With PBE, we obtain for a neutral Bi vacancy in Bi2O2Te in I4/mmm (25-atom cell) a density of electronic states g(E) within roughly 0.4 eV on either side of the Fermi level of 0.334 states/eV per atom.
With r2SCAN+D3(BJ), we obtain for a substitutional arsenic impurity at the sulfur site (next to 3 Nb) in NbMoSSe3 in P3m1, No. 156 (1 in 6) a density of electronic states g(E) within roughly 0.4 eV on either side of the Fermi level of 0.368 states/eV per atom.
Calculations on a substitutional hafnium impurity at the barium site in BaCuZnAs2 in I-4m2, No. 119 (1 in 5) with r2SCAN yield a density of electronic states g(E) within roughly 0.4 eV on either side of the Fermi level of 0.294 states/eV per atom.
With PBE, we obtain for ZrGeSi in F222, No. 22 a density of electronic states g(E) within roughly 0.4 eV on either side of the Fermi level of 0.334 states/eV per atom.
Calculations on a substitutional arsenic impurity at the antimony site (next to 1 Al and 3 Ga) in Ga2AlPSb2 in P3m1, No. 156 (1 in 8) with PBEsol yield a density of electronic states g(E) within roughly 0.4 eV on either side of the Fermi level of 0.058 states/eV per atom.
With PBE, we obtain for K substituting for Sr in SrIn2 in Cmcm (1 in 8) a density of electronic states g(E) within roughly 0.4 eV on either side of the Fermi level of 0.219 states/eV per atom.
With PBEsol, we obtain for a neutral silicon vacancy in PtPdSi in I-4m2, No. 119 (24-atom cell) a density of electronic states g(E) within roughly 0.4 eV on either side of the Fermi level of 0.277 states/eV per atom.
With PBE, we obtain for a substitutional zinc impurity at the indium site in InGaPSb in R3m, No. 160 (1 in 7) a density of electronic states g(E) within roughly 0.4 eV on either side of the Fermi level of 0.170 states/eV per atom.
Calculations on a substitutional zirconium impurity at the hafnium site in delta-hafnium(III) nitride (6.25% Zr) with r2SCAN yield a density of electronic states g(E) within roughly 0.4 eV on either side of the Fermi level of 0.288 states/eV per atom.
With r2SCAN+D4, we obtain for a neutral copper vacancy in AgCuAl in Imm2, No. 44 (27-atom cell) a density of electronic states g(E) within roughly 0.4 eV on either side of the Fermi level of 0.228 states/eV per atom.
Calculations on a substitutional silver impurity at the cobalt site in CoNiAl2 in Fm-3m, No. 225 (1 in 8) with optB86b-vdW yield a density of electronic states g(E) within roughly 0.4 eV on either side of the Fermi level of 0.573 states/eV per atom, a spin polarization P close to the Fermi level of -10.93 %, a net spin magnetisation per cell of 3.441 μ_B and a largest atomic spin magnetic moment of 0.448 μ_B.
Calculations on the neutral hydrogen interstitial in nickel monoaluminide in R-3m, No. 166 (under +1.6% of biaxial strain in the (0001) plane ({111} on the underlying cubic axes), 32-atom cell) with r2SCAN yield a density of electronic states g(E) within roughly 0.4 eV on either side of the Fermi level of 0.420 states/eV per atom.
With PBEsol, we obtain for a substitutional tin impurity at the aluminum site (next to 8 Al, 2 W and 2 Zr) in ZrWAl6 in C2/m, No. 12 (under +1% of biaxial strain in the (001) plane ({101} on the underlying tetragonal axes), 5.56% Sn) a density of electronic states g(E) within roughly 0.4 eV on either side of the Fermi level of 0.301 states/eV per atom.
With PBE, we obtain for a substitutional zirconium impurity at the hafnium site in HfTi2MoN4 in P3m1, No. 156 (1 in 4) a density of electronic states g(E) within roughly 0.4 eV on either side of the Fermi level of 0.528 states/eV per atom.
Calculations on dinickel boride in I4/mcm, No. 140 with LDA yield a density of electronic states g(E) within roughly 0.4 eV on either side of the Fermi level of 0.646 states/eV per atom.
With PBEsol, we obtain for a substitutional tungsten impurity at the niobium site in HfNbCN in P3m1, No. 156 (11.1% W) a density of electronic states g(E) within roughly 0.4 eV on either side of the Fermi level of 0.216 states/eV per atom.